Computed values

Compound; Symmetry; System; Theory; Remark; Result
hexagonal gallium nitride; -; indium substituting for gallium paired with beryllium at an interstitial site, charge +2, Cs symmetry, atom: the defect's Be, with 3 N and 5 Ga as neighbours; DFT-r2SCAN; -; "single-atom (Einstein) wavenumber (stiffest axis, with all other atoms held) 787 cm-1; single-atom (Einstein) wavenumber (middle axis, with all other atoms held) 722 cm-1; single-atom (Einstein) wavenumber (softest axis, with all other atoms held) 499 cm-1"
4H-silicon carbide; P6₃mc; carbon on the silicon site paired with nitrogen substituting for carbon, 4H polytype, charge 0, Cs symmetry, atom: the defect's N, with 3 Si as neighbours; DFT-r2SCAN; -; "single-atom (Einstein) wavenumber (stiffest axis, with all other atoms held) 767 cm-1; single-atom (Einstein) wavenumber (middle axis, with all other atoms held) 756 cm-1; single-atom (Einstein) wavenumber (softest axis, with all other atoms held) 457 cm-1"
BN; F-43m; interstitial B, charge +3, Td symmetry, atom: the defect's B, with 4 N and 6 B as neighbours; RPBE at r²SCAN's lattice; -; single-atom (Einstein) wavenumber (stiffest axis, with all other atoms held) 808 cm-1
HfO2; Pca21; N on O's site next to N on O's site, charge +4, at a 4-fold site of O, C1 symmetry, atom: one of the defect's two N, with 1 N and 3 Hf as neighbours; DFT-r2SCAN; -; "single-atom (Einstein) wavenumber (stiffest axis, with all other atoms held) 1542 cm-1; single-atom (Einstein) wavenumber (middle axis, with all other atoms held) 534 cm-1; single-atom (Einstein) wavenumber (softest axis, with all other atoms held) 250 cm-1"
beta-Ga2O3; C2/m; Be on Ga's site next to Cl on O's site, charge +2, at a 4-fold site of Ga and a 3-fold site of O, C1 symmetry, atom: the defect's Be, with 3 O and 1 Cl as neighbours; DFT-r2SCAN; the ground state's spin is unsure; "single-atom (Einstein) wavenumber (stiffest axis, with all other atoms held) 778 cm-1; single-atom (Einstein) wavenumber (middle axis, with all other atoms held) 722 cm-1; single-atom (Einstein) wavenumber (softest axis, with all other atoms held) 451 cm-1"